First-principles data

Compound; Case; Functional; Remark; Result
p(2×2)-O/Ir(111) (0.25 ML, fcc hollow); C atom (bonded to 3 C and Ir) of intact adsorbed (1,3-cyclohexadiene)(methylcyclopentadienyl)iridium, adsorbed at a surface density of 0.98 × 10¹⁴ per cm²; r2SCAN ΔSCF on r2SCAN+rVV10 geometries; not checked against measurements; "core-level C 1s binding-energy shift (relative to C bonded to 3 C and Ir in gaseous Ir(MeCp)(chd), after adding the adsorbate-free surface's work function) 0.63 eV; initial-state part of the C 1s shift (relative to C bonded to 3 C and Ir in gaseous Ir(MeCp)(chd), after adding the adsorbate-free surface's work function) 2.29 eV; final-state (screening) part of the C 1s shift (relative to C bonded to 3 C and Ir in gaseous Ir(MeCp)(chd), after adding the adsorbate-free surface's work function) -1.66 eV"
ZrO2 (Pca2₁) doped with Ce at 6.25% of the cation sublattice; (001) film, 0% epitaxial strain, one Zr30Ce2O64 SQS supercell; r2SCAN+rVV10; -; "effective coordination number of cerium 6.7; d_mean(Ce), bond length 2.266 Å; effective coordination number of zirconium 6.7; d_mean(Zr), bond length 2.149 Å; effective coordination number of oxygen 3.4; d_mean(O), bond length 2.153 Å"
gas-phase ion-pair formation e⁻ + Ti(MeCp)Cl3 → TiCl3⁻ + MeCp⁺ + e⁻; -; r2SCAN-D4//ωB97X-D3(BJ); "not checked against measurements; a ground state's spin is unsure"; thermodynamic threshold (T = 0 K) 9.21 eV
zinc-blende silicon carbide; oxygen incorporated on the carbon sublattice next to a silicon vacancy, 3C polytype, charge -1, spin 1/2, about Cs symmetry, nucleus: C with 4 Si at 1.88 to 1.91 Å, 2.93 Å from the atom with the most spin; DD-PBE0 on HSE06 geometries; -; "isotropic ¹³C hyperfine coupling constant 14.8 MHz; b(¹³C) (where A∥ = a + 2b) 3.36 MHz; net unpaired spin inside the atomic Voronoi polyhedron 0.031 electrons"